DFT results

When a surface Hf atom (bonded to 6 O; 0.9 Å below the adsorbate-free surface's top heavy atom) beside reacted Cl2 (split into Cl (on Hf) and Cl (on O)) on clean monoclinic HfO2(001) surface (coverage = 0.95/nm2) is calculated with PBEsol ΔSCF on r2SCAN+rVV10 geometries (remark: its lab check passed, but had no case like this; the surface is metastable, as it has a lower form; its calibration, in a metal, may not carry over; other products may be lower; less sure for a transition metal in a compound), the core-level Hf 4f7/2 binding energy (from the vacuum level of the adsorbate-free surface, calibrated to one measured line) is 21.68 eV.